Within r²SCAN with independent particles and HSEsol's gap, PbMg8Hg8Cd15Se32 [P-4] (gap: own, wavelength: 589, thickness: 500) is found to have a spread of the onset of absorption between polarisations of 0.01 eV, an absorption coefficient at 589 nm of 5.23 per μm, a limiting solar efficiency of a film 500 nm thick of 19.0 % and an electronic permittivity by independent particles of 6.40.
gallium vanadium oxide (Ga4V2O9) [C2/m] (gap: HSE06, wavelength: 589, thickness: 500) was studied in r²SCAN+U with independent particles and HSE06's gap, where its spread of the onset of absorption between polarisations equals 0.09 eV, its absorption coefficient at 589 nm equals 0.00 per μm, its limiting solar efficiency of a film 500 nm thick equals 1.8 %, its electronic permittivity by independent particles equals 3.71 and its Abbe number equals 33.9.
strontium zirconium nitride (Sr4ZrN4) [P-1] (gap: G0W0, wavelength: 589, thickness: 500) was studied in r²SCAN with independent particles and G0W0's gap, where its spread of the onset of absorption between polarisations equals 0.27 eV, its absorption coefficient at 589 nm equals 0.09 per μm, its limiting solar efficiency of a film 500 nm thick equals 10.6 % and its electronic permittivity by independent particles equals 5.49.
Within r²SCAN+rVV10 with independent particles and HSE06's gap, magnesium cadmium selenide (MgCd3Se4) [P-43m] (gap: HSE06, wavelength: 589, thickness: 500) is found to have a spread of the onset of absorption between polarisations of 0.00 eV, an absorption coefficient at 589 nm of 2.00 per μm, a limiting solar efficiency of a film 500 nm thick of 21.0 % and an electronic permittivity by independent particles of 5.59.
Within r²SCAN with independent particles and HSE06's gap, Ba2Si5N8 [Pmn21] (gap: HSE06, wavelength: 589, thickness: 500) is found to have a spread of the onset of absorption between polarisations of 0.08 eV, an absorption coefficient at 589 nm of 0.00 per μm, a limiting solar efficiency of a film 500 nm thick of 0.0 %, an electronic permittivity by independent particles of 4.37 and a Abbe number of 35.0.
magnesium indium gallium oxide (MgInGaO4) [R3m] (gap: HSE06, wavelength: 589, thickness: 500) was studied in r²SCAN with independent particles and HSE06's gap, where its spread of the onset of absorption between polarisations equals 0.31 eV, its absorption coefficient at 589 nm equals 0.00 per μm, its limiting solar efficiency of a film 500 nm thick equals 0.1 %, its electronic permittivity by independent particles equals 3.44 and its Abbe number equals 32.7.